First-principles data

r2SCAN meta-GGA gives rhombohedral Pt2Cu3Al2 [R3m] a density of states within about 0.2 eV of the Fermi energy of 0.413 states/eV per atom.
LAK predicts that tetragonal MnReIr8 [P4/m] (remark: doubtful: it includes the strain energy of another functional's geometry) has an enthalpy of formation of -0.14 eV atom⁻¹.
GAM gives orthorhombic SrScCuTe3 [Cmcm] a direction-averaged hole mass mh (harmonic mean) of 0.279 m0.
r2SCAN meta-GGA predicts that Au at the Mg position (AuMg) in chalcopyrite MgGeAs2 (1 out of 8) has a substitution energy of 1.95 eV.
M11 predicts that Ni substituting for Ga in hexagonal InGaO3 [P63/mmc] (1 in 8) has a calculated E_gap (HOMO-LUMO) of 0.000 eV, a total spin magnetic moment of the cell of 1 Bohr magnetons and a maximum atom-resolved spin moment of 0.668 Bohr magnetons.
optPBE-vdW predicts that Ni at the Pd position (NiPd) (site 1 of 2) in orthorhombic Pd2In [Pnma] (1 out of 16) (remark: doubtful: it includes the strain energy of another functional's geometry) has a substitution energy of 0.81 eV.
HSE06 hybrid DFT predicts that the (101) surface plane of tetragonal NiAuSn4 [P4/mmm] (d_slab = 11.2 Å) has a calculated bandgap of 0.00 eV.
PET-OMat-S (machine-learned potential) predicts that a neutral Nb-on-Al antisite (next to 6 Al and 6 Ti) in TiNbAlN [P-6m2] (32-atom cell, from the pure elements) has a defect formation energy of 0.93 eV.
HSE03 gives an atomically thin sheet of monoclinic SiTe2 [P21/c] (1 layer thick) a calculated lowest direct bandgap of 2.046 eV.
WC gives tetragonal V2MoRu [P4/mmm] a density of states within about 0.4 eV of the Fermi energy of 0.681 states/eV per atom.
r2SCAN meta-GGA gives P at the Se position (PSe) in rhombohedral Cu3NbS3Se [R3m] (1 out of 4) a substitution energy of 1.72 eV.
HSE06 hybrid DFT gives the (010) surface plane of monoclinic Ti4Mo3 [Cm] (d_slab = 6.3 Å) a density of states within about 0.2 eV of the Fermi energy of 0.875 states/eV per atom.
HSE06 hybrid DFT predicts that the (001) surface plane of cubic NiAl12 [Im-3] (d_slab = 3.7 Å) has a calculated bandgap of 0.00 eV.
DFT-LDA predicts that Hf at the Sc position (HfSc) in monoclinic ScZr4In [C2/m] (1 out of 6) (remark: doubtful: it includes the strain energy of another functional's geometry) has a substitution energy of 0.32 eV.
MVS predicts that a thin (11-20)-oriented layer of La6Co2Pd (~14 Å slab cut parallel to the {10-10} planes of the hexagonal parent structure) has a density of states within about 0.2 eV of the Fermi energy of 1.140 states/eV per atom.
HSE12 gives a neutral Cd vacancy (VCd) (site 2 of 5) in monoclinic Cd5ZnS4Se2 [Cm] (periodic cell with 24 atoms) a calculated largest spacing between adjacent energy levels near the Fermi level of 1.364 eV and a maximum atom-resolved spin moment of 0.400 Bohr magnetons.
BEEF-vdW gives tetragonal RhPt2CuAl8 [P422] a density of states within about 0.4 eV of the Fermi energy of 0.411 states/eV per atom.
GGA-PBEsol predicts that Er at the Ti position (ErTi) (6-fold site) in TiO2(B) [C2/m] (1 out of 12) has a calculated largest spacing between adjacent energy levels near the Fermi level of 2.160 eV and a calculated E_gap (HOMO-LUMO) of 0.520 eV. In experiments on TiO2 (TiO2 (B), C2/m), the band gap is 3.0 eV (n-type).
WC predicts that Ga at the Al position (GaAl) in tetragonal Y3ZnAl2 [P4/mmm] (1 out of 8) (remark: doubtful: it includes the strain energy of another functional's geometry) has a substitution energy of -0.35 eV.
PET-OMat-S+D3(BJ) (machine-learned potential) predicts that SrAgAuSnS4 [C2] has a bulk modulus B of 37 GPa.
r2SCAN meta-GGA predicts that Cu at the vanadium position (Cu_{V}) in L12 VRh3 (1 out of 8) has a density of states within about 0.4 eV of the Fermi energy of 0.772 states/eV per atom.
PET-OMat-S+D3(BJ) (machine-learned potential) gives Bi at the Sb position (BiSb) (13-fold site) in rhombohedral Ti2Fe3Sb2 [R3m] (1 out of 8) a substitution energy of 1.62 eV.
HSE06 hybrid DFT predicts that a (110) film of Zr3RuO (about 9 Å thick (on the ordered crystal's own axes), with Ti for the outermost Zr) has a calculated bandgap of 0.00 eV.
rev-vdW-DF2 gives a neutral Ca-on-Sn antisite (8-fold site) in CaMg4Sn3 [P4/mmm] (32-atom cell) a density of states within about 0.4 eV of the Fermi energy of 0.368 states/eV per atom.